PET-OMat-S (machine-learned potential) run on Ag₄Gd₃Li in Im3̄m (remark: doubtful: the cell and its end members may not have kept one structure) finished: enthalpy of mixing ΔH_mix from the Pm3̄m end members GdAg and LiAg = 55.04 meV atom⁻¹